Calculated properties

DFT-PBEsol run on Sr2Sn2Bi intermetallic, (110)-oriented slab, ≈9-Å-thick layer with the outermost Sn substituted by In, indices in the ordered crystal's lattice basis finished: nearest-neighbor distance averaged over all atoms = 3.153 Å, height difference Δz between the highest and lowest atoms = 7.124 Å, distance from a substituent to the closest unsubstituted atom of the slab = 3.034 Å
DFT-PBEsol run on Ir3Co, (100) film, about 8 Å thick, with Ni for the outermost Co finished: nearest-neighbor distance averaged over all atoms = 2.566 Å, height difference Δz between the highest and lowest atoms = 5.505 Å, distance from a substituent to the closest unsubstituted atom of the slab = 2.553 Å
DFT-PBEsol run on tetragonal Y5Zn intermetallic (space group P4/mmm), (110) facet, t_film = 7.5 Å finished: nearest-neighbor distance averaged over all atoms = 3.182 Å, film thickness measured between the outermost atomic centers = 4.830 Å, shortest nearest-neighbor distance = 2.947 Å
DFT-r2SCAN run on tetragonal Ce2Pd2Pb intermetallic (space group P4/mbm), (100) facet, t_film = 7.8 Å finished: nearest-neighbor distance averaged over all atoms = 2.876 Å, film thickness measured between the outermost atomic centers = 6.173 Å, shortest nearest-neighbor distance = 2.791 Å
DFT-r2SCAN run on tetragonal Y4RuNi3 intermetallic (space group P4/mmm), (110) facet, t_film = 4.7 Å finished: nearest-neighbor distance averaged over all atoms = 2.624 Å, film thickness measured between the outermost atomic centers = 2.597 Å, shortest nearest-neighbor distance = 2.597 Å
DFT-HSE06 run on BiGaO3 (space group Pcca), (001) surface, 9.9 Å film finished: nearest-neighbor distance averaged over all atoms = 1.886 Å, film thickness measured between the outermost atomic centers = 7.672 Å, shortest nearest-neighbor distance = 1.735 Å
DFT-r2SCAN run on Ba5Ca (space group Amm2), (010) surface, 4.3 Å film finished: nearest-neighbor distance averaged over all atoms = 4.372 Å, film thickness measured between the outermost atomic centers = 2.790 Å, shortest nearest-neighbor distance = 4.229 Å
DFT-r2SCAN run on LaRuCoB2 (space group I-4m2), (100) surface, 7.5 Å film finished: nearest-neighbor distance averaged over all atoms = 2.147 Å, film thickness measured between the outermost atomic centers = 5.819 Å, shortest nearest-neighbor distance = 1.911 Å
DFT-PBEsol run on B20 MnSi (space group P213), (001) surface, 6.7 Å film finished: nearest-neighbor distance averaged over all atoms = 2.325 Å, film thickness measured between the outermost atomic centers = 5.264 Å, shortest nearest-neighbor distance = 2.305 Å
DFT-r2SCAN run on rhombohedral Mg2Sc2Ag3 intermetallic (space group R-3m), (0001) facet, t_film = 7.1 Å finished: nearest-neighbor distance averaged over all atoms = 2.851 Å, film thickness measured between the outermost atomic centers = 5.578 Å, shortest nearest-neighbor distance = 2.789 Å
r2SCAN+D3(BJ) run on WMo4S10 (space group Cm), sheet, 1 layer finished: nearest-neighbor distance averaged over all atoms = 2.401 Å, height difference Δz between the highest and lowest atoms = 3.116 Å, unit cell dimension a = 3.172 Å, lattice parameter b = 27.47 Å
DFT-r2SCAN run on rhombohedral Ti2NbMoC4 (titanium niobium molybdenum carbide) (space group R-3m), (11-20) facet, t_film = 4.6 Å finished: nearest-neighbor distance averaged over all atoms = 2.110 Å, film thickness measured between the outermost atomic centers = 3.115 Å, shortest nearest-neighbor distance = 2.041 Å
DFT-r2SCAN run on tetragonal CaMnFeSi2 (calcium manganese iron silicide) (space group I-4m2), (100) facet, t_film = 5.8 Å finished: nearest-neighbor distance averaged over all atoms = 2.473 Å, film thickness measured between the outermost atomic centers = 4.097 Å, shortest nearest-neighbor distance = 2.291 Å
DFT-HSE06 run on tetragonal As2BaGe (space group I-42d), (110) facet, t_film = 10.5 Å finished: nearest-neighbor distance averaged over all atoms = 2.594 Å, film thickness measured between the outermost atomic centers = 9.256 Å, shortest nearest-neighbor distance = 2.279 Å
DFT-HSE06 run on GaAl2N3 (space group C2/m), (100) surface, 18.5 Å film finished: nearest-neighbor distance averaged over all atoms = 2.022 Å, film thickness measured between the outermost atomic centers = 16.39 Å, shortest nearest-neighbor distance = 1.977 Å
DFT-r2SCAN run on tetragonal Mg4ZnIn5 intermetallic (space group P4/mmm), (110) facet, t_film = 4.5 Å finished: nearest-neighbor distance averaged over all atoms = 3.046 Å, film thickness measured between the outermost atomic centers = 2.500 Å, shortest nearest-neighbor distance = 2.866 Å